Calculations on a surface Al atom (bonded to 5 O, and to O of the adsorbate; 1.8 Å below the adsorbate-free surface's top heavy atom) beside intact adsorbed 2,2,6,6-tetramethyl-3,5-heptanedione (enol) on amorphous Al2O3 with 7.2 OH per nm² (coverage 0.45 per nm²) with r²SCAN+rVV10 (remark: one small patch, and a learned potential made the glass; the surface is metastable, as it has a lower form) yield a minimum bond distance r_min(Al–O) of 1.82 Å, a distance from Al to its farthest bonded O neighbor of 2.24 Å and an Al–O(ads) bond length of 1.89 Å.